According to GGA-PBEsol, Hf$_2$MnPd [Fm$\bar{3}$m, #225] (remark: without LO-TO splitting) has a highest Γ-point phonon frequency of 182 cm-1.